First-principles data

beta-strontium disilicide, uniaxial ε_[001] = +2.4%, ε⊥ = 0; r2SCAN; average distance from each atom to its closest neighbor 2.644 angstrom; minimum first-shell distance around Si 2.343 angstrom; longest center-to-vertex distance in the Si coordination polyhedron 2.524 angstrom
MoTaS4, isolated sheet; PBE; average distance from each atom to its closest neighbor 2.436 angstrom; thickness excluding van der Waals radii 3.123 angstrom; cell length a 3.275 angstrom; b 5.682 angstrom; mean Ta-site bond distance (CN = 6) 2.461 angstrom
PbZnS2 (#187), cell parameters taken from SnZnS2; rev-vdW-DF2; average distance from each atom to its closest neighbor 2.451 angstrom; mean Pb-site bond distance (CN = 3) 2.679 angstrom
LaScNb2O8 (#5), cell parameters taken from LaYNb2O8; PBE; average distance from each atom to its closest neighbor 1.973 angstrom; mean Sc-site bond distance (CN = 8) 2.362 angstrom
V2WTiO8 (Pm), on the lattice of Nb2WTiO8; PBE; average distance from each atom to its closest neighbor 1.931 angstrom; mean V-site bond distance (CN = 6) 2.040 angstrom
Ni2Cu3Al (#6), (001) biaxial strain, ε∥ = +2.4%, ε⊥ = 0; PBE; average distance from each atom to its closest neighbor 2.533 angstrom; minimum first-shell distance around Ni 2.467 angstrom; longest center-to-vertex distance in the Ni coordination polyhedron 2.689 angstrom
ordered Hf0.5Zr0.5SiO4 (#119), uniaxial ε_[100] = +2.4%, ε⊥ = 0; PBE; average distance from each atom to its closest neighbor 1.730 angstrom; minimum first-shell distance around O 1.645 angstrom; longest center-to-vertex distance in the O coordination polyhedron 1.648 angstrom
ordered YTa0.5Nb0.5O4 (#5), (010) biaxial strain, ε∥ = +2.4%, ε⊥ = 0; PBEsol; average distance from each atom to its closest neighbor 1.975 angstrom; minimum first-shell distance around Y 2.338 angstrom; longest center-to-vertex distance in the Y coordination polyhedron 2.447 angstrom
SrAl2Ge2 (#164), cell parameters taken from SrAl2Si2; PBE; average distance from each atom to its closest neighbor 2.676 angstrom; mean Ge-site bond distance (CN = 4) 2.575 angstrom
bronze-phase titanium dioxide, (001) biaxial strain, ε∥ = +2.4%, ε⊥ = 0; PBEsol; average distance from each atom to its closest neighbor 1.876 angstrom; minimum first-shell distance around Ti 1.774 angstrom; longest center-to-vertex distance in the Ti coordination polyhedron 2.150 angstrom
ordered HgS0.5Se0.5 (#115), (001) biaxial strain, ε∥ = +1%, ε⊥ = 0; PBE; average distance from each atom to its closest neighbor 2.655 angstrom; minimum first-shell distance around Hg 2.634 angstrom; longest center-to-vertex distance in the Hg coordination polyhedron 2.717 angstrom
AlBN2 (#115), (110) biaxial strain, ε∥ = +2%, ε⊥ = 0; PBEsol; average distance from each atom to its closest neighbor 1.715 angstrom; minimum first-shell distance around B 1.665 angstrom; longest center-to-vertex distance in the B coordination polyhedron 1.665 angstrom
In4Ga2P3As3 (#8), uniaxial ε_[001] = -2.25%, ε⊥ = 0; PBEsol; average distance from each atom to its closest neighbor 2.471 angstrom; minimum first-shell distance around P 2.402 angstrom; longest center-to-vertex distance in the P coordination polyhedron 2.534 angstrom
GaAlPSb (Pm), on the lattice of GaAlAsSb; PBE; average distance from each atom to its closest neighbor 2.516 angstrom; mean P-site bond distance (CN = 4) 2.475 angstrom
NiCu (P-3m1), on the lattice of NiPt; PBEsol; average distance from each atom to its closest neighbor 2.573 angstrom; mean Cu-site bond distance (CN = 12) 2.671 angstrom
Cd2TiO4 (#55), cell parameters taken from Cd2SnO4; PBE; average distance from each atom to its closest neighbor 2.081 angstrom; mean Ti-site bond distance (CN = 6) 2.034 angstrom
V3GeSe8, isolated sheet, isotropic in-plane strain of +4.8%; PBE; average distance from each atom to its closest neighbor 2.539 angstrom; thickness excluding van der Waals radii 2.947 angstrom; minimum first-shell distance around Se 2.521 angstrom; longest center-to-vertex distance in the Se coordination polyhedron 2.644 angstrom
ordered Sn0.5Ge0.5Se0.25Te0.75 (#8), uniaxial ε_[001] = +1.5%, ε⊥ = 0; r2SCAN; average distance from each atom to its closest neighbor 2.826 angstrom; minimum first-shell distance around Ge 2.812 angstrom; longest center-to-vertex distance in the Ge coordination polyhedron 3.464 angstrom
2H-gallium antimonide, [1-100]–[11-20] shear strain: +2.25%; PBEsol; average distance from each atom to its closest neighbor 2.635 angstrom; minimum first-shell distance around Sb 2.635 angstrom; longest center-to-vertex distance in the Sb coordination polyhedron 2.654 angstrom
ordered KCd0.5Zn0.5P (#187), cell parameters taken from K2CdZnAs2; PBEsol; average distance from each atom to its closest neighbor 2.861 angstrom; mean P-site bond distance (CN = 3) 2.522 angstrom
La2ScTiO6 (P4/mmm), on the lattice of La2ScAlO6; PBE; average distance from each atom to its closest neighbor 2.109 angstrom; mean Ti-site bond distance (CN = 6) 1.941 angstrom
CdSnO3 (cadmium metastannate) (#148), cell parameters taken from ZnSnO3; PBEsol; average distance from each atom to its closest neighbor 2.019 angstrom; mean Cd-site bond distance (CN = 6) 2.232 angstrom
HfZrSe6, sheet, +2% biaxial strain in its plane; PBEsol; average distance from each atom to its closest neighbor 2.551 angstrom; thickness excluding van der Waals radii 6.047 angstrom; minimum first-shell distance around Zr 2.732 angstrom; longest center-to-vertex distance in the Zr coordination polyhedron 2.884 angstrom
CdSnSe2 (#115), cell parameters taken from CdZnSe2; PBEsol; average distance from each atom to its closest neighbor 2.497 angstrom; mean Sn-site bond distance (CN = 4) 2.629 angstrom
perovskite potassium nickel trifluoride, (001) biaxial strain, ε∥ = +1.5%, ε⊥ = 0; PBE (remark: not the ground state); average distance from each atom to its closest neighbor 2.220 angstrom; minimum first-shell distance around Ni 2.035 angstrom; longest center-to-vertex distance in the Ni coordination polyhedron 2.065 angstrom
Sc2InN3 (#71), (001) biaxial strain, ε∥ = +2.4%, ε⊥ = 0; PBEsol; average distance from each atom to its closest neighbor 2.258 angstrom; minimum first-shell distance around N 2.230 angstrom; longest center-to-vertex distance in the N coordination polyhedron 2.356 angstrom
La2PbSnO6 (#148), cell parameters taken from La2PbTiO6; PBE; average distance from each atom to its closest neighbor 2.163 angstrom; mean Sn-site bond distance (CN = 6) 2.070 angstrom
AgInSn2 (#187), uniaxial ε_[11-20] = -3%, ε⊥ = 0; r2SCAN; average distance from each atom to its closest neighbor 2.883 angstrom; minimum first-shell distance around In 2.964 angstrom; longest center-to-vertex distance in the In coordination polyhedron 3.327 angstrom
Mg3Cd (Pm-3m), on the lattice of Mg3Tm; PBEsol; average distance from each atom to its closest neighbor 3.298 angstrom; mean Cd-site bond distance (CN = 12) 3.298 angstrom
rock-salt CdTe (Fm-3m), on the lattice of HgTe; PBE; average distance from each atom to its closest neighbor 3.070 angstrom; mean Cd-site bond distance (CN = 6) 3.070 angstrom
SC16 GaAs (Pa-3); LDA; average distance from each atom to its closest neighbor 2.419 angstrom; cell length a 6.890 angstrom; mean Ga-site bond distance (CN = 4) 2.467 angstrom
PbSnS2 (R-3m), on the lattice of PbSnSe2; PBE; average distance from each atom to its closest neighbor 3.053 angstrom; mean S-site bond distance (CN = 6) 3.067 angstrom